DFT results

With SOGGA, we obtain for a (110) slab of VHfTaC3 (I4mm, #107) (4.4 Å thin film) a work function of 3.4 eV.
Calculations on neutral Ge on the Ti site in Hf3Ti3Ge2Si (P31m, #157) (supercell size: 27 atoms) with mBEEF yield a density of states within about 0.4 eV of the Fermi level of 0.557 states/eV per atom.
With DFT-HSE06, we obtain for a (001) slab of Mg2Sc2Zr (approximately 11 Å thick, indexed in the unit cell of the ordered structure) a calculated band gap of 0.0 eV.
Calculations on a (010) slab of Mg2ZnO3 (Cmmm, #65) (19.1 Å thin film) with MACE-MPA-0 (machine-learned potential) yield a surface energy of 0.6 J/m2.
Calculations on substitutional Sb on the Ta site (site 1 of 2) in Ta2WMoS8 (P3m1, #156) (substitution level 1/6) with DFT-r2SCAN (remark: doubtful: it includes the strain energy of another functional's geometry) yield a substitution energy of 5.3 eV.
With DFT-HSE06, we obtain for chromium diboride (P6_3/mmc, #194) a density of states within about 0.4 eV of the Fermi level of 0.223 states/eV per atom.
Calculations on a (110) slab of FePd2Zn (P4/mmm, #123) (5.9 Å thin film) with HSE12s yield a calculated band gap of 0.0 eV.
With HISS, we obtain for Ca substituting for Mg (site 2 of 3) in Mg5Zn3O8 (P2/m) (1 in 10) a calculated widest gap near the Fermi level of 5.756 eV and a calculated gap between filled and empty levels of 5.756 eV.
Calculations on substitutional Sc on the Ca site (16-fold site) in Ca3Au2Ga7 (C2/m, #12) (substitution level 1/9) with SevenNet-0 (machine-learned potential) yield a substitution energy of 0.1 eV.
With PET-MAD-S 1.6 (machine-learned potential), we obtain for a (100) slab of Nb3MoCN2 (Immm, #71) (10.9 Å thin film) a surface energy of 1.6 J/m2.
Calculations on Ba2Ga4PSe7 (C222, #21) (dopants on nearby sites) with HISS (remark: doubtful: it includes the strain energy of another functional's geometry) yield an interaction energy of the pair (negative for attraction) of 0.017 eV.
Calculations on substitutional Hf on the Ca site in CaZnIn5 (P4/mmm, #123) (substitution level 1/4) with rev-vdW-DF2 (remark: doubtful: it includes the strain energy of another functional's geometry) yield a substitution energy of 1.6 eV.